With r²SCAN, we obtain for Sr substituting for Rh in WRh3 (P63/mmc) (1 in 18) a DOS near EF (about ±0.4 eV) of 0.737 states/eV per atom.